Computed values

According to RPBE//rev-vdW-DF2, the reaction Si(CH3)2(OCH(CH2N(CH3)2)(CH3))* → Si(CH3)(OCH(CH2N(CH3)2)(CH3))* + CH3* on Cu(111) (remark: not checked against measurements) has a ΔE_rxn (species adsorbed separately) of 0.79 eV.
According to optB88-vdW//rev-vdW-DF2, the reaction Al(CH3CH(CH2)CH3)2(CH2CHCH2)* → Al(CH3CH(CH2)CH3)2* + CH2CHCH2* on Al/Ni-terminated NiAl(110) (remark: this method puts whole depositions too far uphill) has a ΔE_rxn (species adsorbed separately) of -0.38 eV.
At the rev-vdW-DF2//r²SCAN+rVV10 level, the reaction [C2H5O]* + MoOCl4 → Cl* + [C2H5O]MoOCl3 at a full inhibitor layer of ethanol (bound by EtOH + OH* → C2H5O* + H2O; 5.4 per nm²), less one molecule per cell, on amorphous Al2O3 with 7.2 OH/nm² (1.11 nm² supercell) (remark: not checked against measurements; one patch of a glass that a learned potential made; the slab has a lower form) shows a reaction energy from the separated reactants to the separated products of 0.48 eV.
According to r²SCAN+rVV10, the etch step *IrF3 + *F → IrF4(g) (the Ir is an adatom, and takes F from the terrace) on Ir(111) with a terrace F coverage of 8.8 nm⁻² (1.02 nm² surface cell) (remark: not checked against measurements; the open-shell product is less sure) has an energy of reaction with the products at infinite separation of 3.20 eV, a desorption energy (E_des) of the gas-phase product of 2.66 eV and a desorption energy of the gaseous product from its lowest adsorbed form found of 2.72 eV.
At the rev-vdW-DF2//r²SCAN+rVV10 level, the reaction O-H* + SiH3(NSi2H6) → O-SiH2(NSi2H6)* + H2 on amorphous SiO2 with 4.1 OH/nm² (1.45 nm² supercell) (remark: not checked against measurements; one patch of a glass that a learned potential made; the slab has a lower form) shows an energy of the adsorbed products relative to the separated reactants of -1.34 eV, a reaction energy from the separated reactants to the separated products of -1.29 eV and a product desorption energy of 0.06 eV.
At the rev-vdW-DF2 level, the decomposition of surface-bound NH3 to surface-bound NH2 and H on Mo(110) with 12.5 coadsorbed CO per nm² (surface cell area 1.12 nm²) (remark: not checked against measurements; the products may have a lower form, or attract) shows a ΔE_rxn (species adsorbed separately) of 0.25 eV.
According to r²SCAN on r²SCAN+rVV10 geometries, the reaction Si-CH3 + CH3OH → Si-OCH3 + CH4 of one molecule with one Si-CH3 bond in hydrogenated amorphous silicon carbonitride (SiCN:H) with 39% H (modelled as Si36N22C28H54) (at one 1.86 Å bond picked for a low transition state, with the attacked Si bonded to 2 N and 2 C, and the leaving C to 3 H and 1 Si at angles of 110°, 111° and 112° to the bond) (remark: the same calculation in r2SCAN+rVV10 missed its lab check on reaction energies; the glass is a bond-switching model) has an E_products − E_reactants (free molecule and empty glass as reactants, byproduct removed to the gas phase) of -1.26 eV.
According to optB88-vdW//rev-vdW-DF2, Ir(CH2CHCH2)(CH2CHCH)* → Ir(CH2CHCH2)* + CH2CHCH* on Si-terminated IrSi(011) (lattice parameters b < a < c) (remark: this method puts whole depositions too far uphill) has a ΔE_rxn (species adsorbed separately) of -0.46 eV.
At the optB88-vdW//r²SCAN+rVV10 level, the reaction C6H6N* + H* → aniline at a full inhibitor layer of aniline (bound by aniline + OH* → C6H6N* + H2O; 4.2 per nm²) on amorphous HfO2 with 6.7 OH/nm² (1.19 nm² supercell) (remark: r2SCAN+rVV10 missed its lab check on layers' densities and losses; one patch of a glass that a learned potential made) shows a ΔE_rxn (adsorbed products) of -0.50 eV.
According to RPBE//rev-vdW-DF2, the reaction of adsorbed NH3 with adsorbed I to give adsorbed NH2 and HI on the Si-terminated hexagonal MoSi2(10-11) surface (remark: not checked against measurements; the surface itself rearranges) has a ΔE_rxn (species adsorbed separately) of 0.86 eV.
At the rev-vdW-DF2//r²SCAN+rVV10 level, the reaction AsH3(g) → AsH2* + H* (dissociative adsorption; AsH2 goes to the Ga atom and H to the Si atom) at the two atoms of one dimer (bare Si and bare Ga) on clean Si(001)-(2×1) surface (2.36 nm² surface cell) (remark: not checked against measurements) shows an overall reaction energy, from the separated reactants to the product of -1.59 eV.
According to r²SCAN+rVV10, the reaction CH3S* → CH3* + S* at a full inhibitor layer of methanethiol (bound by MeSH → CH3S* + ½ H2; 8.1 per nm²) on clean (110) surface of tungsten (1.48 nm² supercell) (remark: this method missed its lab check on layers' densities and losses; other bonds change too; the products may lie far above their lowest places) has a ΔE_rxn (adsorbed products) of 0.14 eV.
According to optB88-vdW//rev-vdW-DF2, the reaction Ti(N(CH3)2)2(NH2)(Cp)* → Ti(N(CH3)2)(NH2)(Cp)* + N(CH3)2* on N/Ti-terminated TiN(100) (remark: this method puts whole depositions too far uphill) has a ΔE_rxn (species adsorbed separately) of -0.55 eV.
At the optB88-vdW//rev-vdW-DF2 level, the reaction Hf(HN(CH3)2)N* → HfN* + HN(CH3)2* on Hf/N-terminated HfN(100) (remark: this method puts whole depositions too far uphill; the program warned about an electronic state) shows a ΔE_rxn (species adsorbed separately) of 0.03 eV.
According to optB88-vdW//rev-vdW-DF2, the dissociation of adsorbed CH2C(CH)O into adsorbed CH2C(C)O and H on Rh(111) (remark: not checked against measurements) has a ΔE_rxn (species adsorbed separately) of -0.02 eV.
At the r²SCAN+rVV10//rev-vdW-DF2 level, CH3F(ads) → CH3(ads) + F(ads) on CoSi(100) with mixed Co/Si termination (remark: not checked against measurements; the slab's lower magnetic state isn't used) shows a ΔE_rxn (species adsorbed separately) of -1.91 eV.